First-principles data

At the SOGGA level, GaAl$_{2}$Co$_{9}$ [No. 71] shows a volume per atom of 10.9 Å^3/atom.